Calculated properties

compound; space group; case; functional; theoretical electronic band gap [eV]
(101̄0) SnPt₃ surface; P6₃/mmc; film 9.8 angstroms in thickness; DFT-HSE06; 0.0